Computed values

Crystal	Space group	Case	Method	Remark	Result	experiment
K₂TaNbO₆	No. 123	V(K) (q = 0), 30-atom host supercell, chemical potentials taken from the elemental phases	GGA-PBE	doubtful: it includes the strain energy of another functional's geometry	formation energy 4.00 eV	-
TaNbC₂	No. 187	-	DFT-LDA	-	atomic volume 12.7 A^3/atom	-
HfSiC₂	No. 186	(101̄0) surface, 14.6 Å thick layer	GGA-PBEsol	-	electron work function 4.36 eV	-
HfSnGe2Si4O16	C2	-	GGA-PBEsol	doubtful: it includes the strain energy of another functional's geometry	mixing enthalpy with respect to C2 SnGeSi₂O₈ and C2 HfGeSi₂O₈ 0.654 meV per atom	-
ZrSe₂	-	nanosheet	GGA-PBEsol	-	lattice parameter a 3.742 Å; height difference Δz between the highest and lowest atoms 3.159 Å	-
MgZnO₂	No. 160	(112̄0) surface, 8.2 Å thick layer	GGA-PBEsol	doubtful: it includes the strain energy of another functional's geometry	surface energy per unit area 1.17 J m⁻²	-
Hf₄N₃	No. 139	V(N) (q = 0) (site 2 of 2), simulation box of 35 atoms	r²SCAN	-	mean radial displacement of the defect's first coordination shell (positive outward) 0.007 Å; maximum displacement of a host atom from its unrelaxed position 0.032 Å	-
wurtzite ZnSe	-	(112̄0) surface, 10.1 Å thick layer	revPBE+D3(BJ)	-	electron affinity χ 3.70 eV	ZnSe (F-43m): electron affinity = 3.9 eV
marcasite-type CuSe₂	-	(100) surface, 12.7 Å thick layer	r²SCAN	-	electron work function 5.23 eV	-
Cd₃SeTe₂	No. 157	-	GLLB-SC	-	calculated band gap E_g 1.06 eV	-
VZn₃	No. 221	(111) surface, 4.3 Å thick layer	AM05	-	electron work function 3.63 eV	-
ReW₂MoTe₈	No. 6	-	GGA-PBEsol	doubtful: it includes the strain energy of another functional's geometry	mixing enthalpy with respect to Pm W₃MoTe₈ and Pm Re₃MoTe₈ -1.520 meV per atom	-
cristobalite-type GeO₂	No. 92	(001) surface, 14.4 Å thick layer	HSE06@PBE	-	calculated band gap E_g 4.11 eV	bulk GeO2 (rutile, P42/mnm): band gap = 4.68 eV
HfZr₂Ni₃Sn₃	No. 44	-	GGA-PBE	-	hole effective mass m_h* harmonically averaged over directions 0.597 m_0	-
In₂GaAlSb₄	No. 1	-	r²SCAN	-	lattice parameter a 4.491 Å; cell parameter along the b axis 7.768 Å; lattice parameter c 7.787 Å	-
InP3	R-3m	As substituting for P, 4.17% As	GGA-PBEsol	doubtful	DOS within ~0.4 eV of E_F 0.142 states/eV per atom	-
NbCo₆Ge₆	No. 191	(101̄1) surface, 7.5 Å thick layer	GGA-PBEsol	-	DOS within ~0.2 eV of E_F 0.782 states/eV per atom	-
TiPI	No. 156	nanosheet, 1 monolayer	HSE	-	calculated band gap E_g 1.48 eV	-
Al₁₂P₉Sb₂As	No. 8	V(P) (q = 0) (site 4 of 6), 24-atom host supercell, chemical potentials taken from the elemental phases	GGA-PBE	doubtful	formation energy 4.06 eV	-
ZrAs₂	No. 62	-	TPSS	-	DOS within ~0.4 eV of E_F 0.184 states/eV per atom	-
Mg3Sn	P63/mmc	(0001) surface, 7.7 Å film	DFT-LDA	-	surface energy per unit area 0.59 J m⁻²	-
As₂Se₃	No. 12	nanosheet, 4 layers thick	PET-OMAD-S+D3(BJ) (machine-learned potential)	-	cleaving energy 0.85 J m⁻²	-
GeSi₈C₃	No. 156	V(Si) (q = 0) (site 3 of 8), simulation box of 36 atoms	GGA-PBEsol	-	DOS within ~0.4 eV of E_F 0.191 states/eV per atom	-
ZrTiS₂Se₂	No. 156	Cl(Se) (next to 3 Zr), (0001)-oriented, in-plane biaxial strain of -3%, 1 of 8 sites doped	PBE+D3(BJ)	-	lattice parameter a 3.456 Å; lattice parameter c 11.79 Å; average distance from the dopant site to its 3 nearest neighbors 2.606 Å; change in average atomic volume 0.167 %	-